Simulation summary

[r²SCAN, an upper bound] CsAcGeTe4 (P21): polarisation switching energy barrier Eb = 8.4 meV atom⁻¹